First-principles data

Within r2SCAN meta-GGA, an In atom (neighbours O at 2.06, 2.07, 2.13, 2.17 and 2.30 Å; nearest metal In at 3.19 Å; 2.55 Å from the defect) at interstitial H (charge +1; as a hydroxyl; nearest metals In at 2.6 Å, In at 2.6 Å, In at 2.9 Å, In at 3.4 Å and In at 3.5 Å) in amorphous ternary oxide containing indium and zinc in a mole ratio of 2 to 1 (remark: such values missed their lab check, which had only other elements; a learned potential made the glass) is found to have a C_Q(¹¹⁵In) of 285 MHz and a ηQ of 0.66.